Calculated properties

| compound | case | method | result |
|---|---|---|---|
| gaseous WOCl4(OMe2)⁻ | doublet, anion of: tetrachloro(dimethyl ether)oxotungsten | ωB97X-D3(BJ) | Hirshfeld spin population on each Cl atom 0.06; Hirshfeld spin population on the dimethyl ether ligand 0.01 |
| gaseous TaCl3Br2⁺ | doublet, rearranged, cation of: dibromotrichlorotantalum | ωB97X-D3(BJ) | Hirshfeld spin population on each Cl atom 0.00; lowest Hirshfeld spin population on one Br atom 0.49; highest Hirshfeld spin population on one Br atom 0.50 |